{"compound": "tetragonal MgLa2Al", "space_group": "P4/mmm", "method": "r2SCAN", "lattice constant a [Å]": 3.847, "lattice constant c [Å]": 8.010, "density [g/cm³]": 4.611, "mean distance to the nearest neighbour [Å]": 3.337, "shortest distance between two atoms [Å]": 3.295}